First-principles data

SrH2Se2 (C2/m) by HSE06+D3(BJ) -> highest zone-centre vibration of the computed cell 2438 cm⁻¹
Pb4SbSe2Br (I4/mmm) by hybrid DFT (HSE06) -> highest zone-centre vibration of the computed cell 137.5 cm⁻¹
RbAlSbH (P3m1) by DFT (r2SCAN) -> highest zone-centre vibration of the computed cell 1636 cm⁻¹
HgF2 (Fm-3m) by DFT (PBEsol) -> highest zone-centre vibration of the computed cell 238.9 cm⁻¹
TiV2C2 (C2/m) by PET-OMat-S (machine-learned potential) -> highest zone-centre vibration of the computed cell 690.9 cm⁻¹
Ca3GeO (Imma) by DFT (PBEsol) -> highest zone-centre vibration of the computed cell 380.8 cm⁻¹
ordered MgTe0.25Se0.75 (P63mc) by DFT (r2SCAN) -> highest zone-centre vibration of the computed cell 302.5 cm⁻¹, energy of mixing from MgTe and MgSe in the P63mc structure 10.92 meV/atom
MnHgCl2 (C2/m), +2.4% biaxial strain in (010), no Poisson relaxation by DFT (PBEsol) -> highest zone-centre vibration of the computed cell 255.6 cm⁻¹, largest spin moment on one atom 4.406 μB, energy relative to the unstrained cell 2.307 meV/atom, mean in-plane stress, positive in tension 0.562 GPa
Ti3Ta2NbW3Al3 (Imm2) by DFT (PBEsol) (remark: doubtful: differences from other cells or methods may come from unequal k-meshes, smearings or other settings) -> highest zone-centre vibration of the computed cell 341.8 cm⁻¹
BaSrZnTeO6 (Cm) by DFT (PBEsol) -> highest zone-centre vibration of the computed cell 692.1 cm⁻¹
V3SnO8 (Immm) by hybrid DFT (HSE06) -> highest zone-centre vibration of the computed cell 833.0 cm⁻¹, largest spin moment on one atom 0.899 μB
Ba2CaSnSe3S (Pm) by DFT (PBEsol) -> highest zone-centre vibration of the computed cell 193.1 cm⁻¹, energy of mixing from Ba2CaSnSe4 and Ba2CaSnS4 in the P2/m structure 3.405 meV/atom
KAgO2 (C2/c) by DFT (PBEsol) -> highest zone-centre vibration of the computed cell 590.2 cm⁻¹
PdGaTe4 (P-1) by PET-OMat-S (machine-learned potential) -> highest zone-centre vibration of the computed cell 161.2 cm⁻¹
ordered Sn0.1Si0.5Ge0.4 (Imm2) by GFN1-xTB (tight binding) -> highest zone-centre vibration of the computed cell 356.6 cm⁻¹
ordered LiSn0.5Ge0.5SeS (Cm) by hybrid DFT (HSE06) -> highest zone-centre vibration of the computed cell 375.5 cm⁻¹